1. rhombohedral Tl4CePu3S8 (No. 166): r2SCAN+rVV10 atomic volume 27.2 Å3/atom
2. monoclinic Cu5P (No. 12): r2SCAN ε_1 at 633 nm -12, imaginary part of the dielectric constant at a wavelength of 633 nm 22
3. orthorhombic TbPtSi (No. 62): r2SCAN optical reflectivity R at 450 nm 40 %, optical reflectivity R at 550 nm 45 %, optical reflectivity R at 633 nm 47 %, optical reflectivity R at 650 nm 47 %
4. Zr2Ir2Ge (C2/c): r2SCAN Fermi-level density of states g(E_F) in the presence of SOC 0.46 per eV per atom
5. triclinic Li12Mo5O17 (No. 2): HSE06 highest Mo on-site moment magnitude within atom-centered spheres 0.93 Bohr magnetons
6. monoclinic LiGa(NH2)4 (No. 4): r2SCAN+rVV10 unsigned quadrupole coupling constant (QCC) of Ga 4.76 MHz, frequency of the uppermost Ga NQR line 2.63 MHz
7. trigonal NaSrVF6 (No. 149): r2SCAN+U net magnetization 0.22 μB/atom
8. cubic Hf4N (No. 221): r2SCAN ε_2 at 0.5 eV excluding the intraband (Drude) term 39, ε_2 at 0.75 eV excluding the intraband (Drude) term 28, ε_2 at 1 eV excluding the intraband (Drude) term 22, ε_2 at 1.25 eV excluding the intraband (Drude) term 24, ε_2 at 1.5 eV excluding the intraband (Drude) term 27, ε_2 at 2 eV excluding the intraband (Drude) term 19
9. monoclinic K5NaO3 (No. 12): r2SCAN atomic volume 23.5 Å3/atom
10. monoclinic Na2Cr3Cl8 (No. 12): r2SCAN+U+rVV10 enthalpy of formation -1.56 eV per atom
11. cubic Cd4B6O13 (No. 217): r2SCAN average partial charge on cadmium by Bader partitioning 1.34 e, average partial charge on boron by Bader partitioning 2.45 e, average partial charge on oxygen by Bader partitioning -1.54 e
12. hexagonal AuCr2HS4 (No. 187): r2SCAN m*_DOS (electrons) 2.9 m_0, effective density of states in the conduction band at 300 K 1.2e+20 cm⁻³, energy separation to the next conduction band of the same spin 0.39 eV, hole effective mass m_p* 1.4 m_0, m_dh* 1.8 m_0, effective density of states in the valence band at 300 K 6.3e+19 cm⁻³
13. hexagonal Ba2Mn2Sb2O (No. 194): r2SCAN+rVV10 separation of the two highest valence bands in the VBM spin channel 0.00 eV
14. orthorhombic LaMg2InSn (No. 63): r2SCAN unsigned quadrupole coupling constant (QCC) of Mg 1.94 MHz, frequency of the uppermost Mg NQR line 0.568 MHz, zz component of the In electric-field-gradient tensor in its principal axis system 10.6 ×10²¹ V/m², In quadrupolar asymmetry parameter η_Q 0.63, unsigned quadrupole coupling constant (QCC) of In 197 MHz, frequency of the uppermost In NQR line 31.7 MHz
15. triclinic C16H15BrCl3NO2 (No. 2): r2SCAN+rVV10 shortest C–Cl bond length 1.76 angstrom, shortest C–Br bond length 1.91 angstrom
16. ScNi2Al5 (Immm): r2SCAN plasma energy 4.98 eV, square root of the mean-square Fermi velocity 7.09 ×10⁵ m/s, electrical resistivity times electron MFP 14.5 ×10⁻¹⁶ Ω m², ω_p,min 4.88 eV, highest plasma frequency ω_p in any direction 5.15 eV, figure of merit ρλ along the optimal transport axis 13.5 ×10⁻¹⁶ Ω m²
17. tetragonal CaPd2Sb2 (No. 129): r2SCAN C_abs/V of a small sphere in water (400–700 nm) 28 μm²/μm³, C_abs/V of a small sphere in water (700–1350 nm) 5.5 μm²/μm³
18. orthorhombic ZrTa2C3 (No. 71): r2SCAN zz component of the Zr electric-field-gradient tensor in its principal axis system -3.09 ×10²¹ V/m², Zr quadrupolar asymmetry parameter η_Q 0.35, unsigned quadrupole coupling constant (QCC) of Zr 13.2 MHz, frequency of the uppermost Zr NQR line 3.86 MHz, zz component of the Ta electric-field-gradient tensor in its principal axis system 4.18 ×10²¹ V/m², Ta quadrupolar asymmetry parameter η_Q 0.65
19. La5Cu (P4/mmm): r2SCAN hyperbolic spectral bandwidth Δ(ħω) 0.00 eV, interband ε_2 averaged over 800–2500 nm 47
20. Pd8Ge2P (C2/m): r2SCAN number of electrons in occupied 3p states per P atom 3.5, centroid of the occupied P 3p PDOS (E_F = 0) -5.33 eV
21. MgAgAs-type YbPdSb: r2SCAN log-log slope of magnetic moment versus volume -0.81, inverse volume compressibility 83.9 GPa
22. monoclinic HgScI3 (No. 12): r2SCAN+rVV10 calculated electronic band gap 1.82 eV
23. K4YU3S8 (R-3m): r2SCAN+rVV10 shortest Y–S bond length 2.78 angstrom, shortest U–S bond length 2.81 angstrom, shortest K–S bond length 3.17 angstrom
24. monoclinic La(SH)S (No. 11): r2SCAN shifted to the HSE06 gap photon energy at which the direct absorption coefficient reaches 1 μm⁻¹ 3.63 eV, calculated absorption onset relative to the band gap 0.23 eV, photon energy at which the direct absorption coefficient reaches 10 μm⁻¹ 3.99 eV, α_direct at λ = 589 nm 0.00 per μm, limiting efficiency of a 0.5-micrometre-thick solar cell based on the direct absorption spectrum 0.9 %